Computed values

When a top Hf atom (originally bonded to 5 O) carrying 2 tfac (the surface has 2 H on its O atoms; tfac = trifluoroacetylacetonate) on clean a-HfO2 (surface area of 1.19 nm² per cell) is calculated with r2SCAN+rVV10 (remark: a state may be metastable; crowded by its periodic images; one patch of a glass that a learned potential made), the q_Bader(Hf) is 2.77 e, the total net charge on the ligands (Bader) is -1.55 e, the outward atomic displacement of Hf is 0.28 Å, the minimum Hf-surface bond length is 2.07 Å and the number of remaining Hf–surface bonds is 5. We ran r2SCAN+rVV10 on a top Hf atom (originally bonded to 6 F) carrying 2 H (the surface has 2 F fewer) on amorphous HfF4 (1.39 nm² cell) (remark: one site of one small amorphous model) and found that its q_Bader(Hf) is 2.72 e, its total net charge on the ligands (Bader) is -1.13 e, its outward atomic displacement of Hf is -0.21 Å, its minimum Hf-surface bond length is 2.07 Å and its number of remaining Hf–surface bonds is 2. We ran r2SCAN+rVV10 on a top Hf atom (originally bonded to already come out onto the surface, 6.3 Å from its site, and has 6 F) carrying 1 OCH3 (the surface has 1 F fewer) on F-terminated m-HfO2(-111) (18.3 F nm⁻²) (reconstructed surface, 1.31 nm² cell) (remark: includes a rearrangement of the surface; the surface has many rebuilt forms, and lower ones may exist; the surface is metastable, as it has a lower form) and found that its q_Bader(Hf) is 2.84 e, its total net charge on the ligands (Bader) is -0.62 e, its outward atomic displacement of Hf is -1.28 Å, its minimum Hf-surface bond length is 2.08 Å and its number of remaining Hf–surface bonds is 3.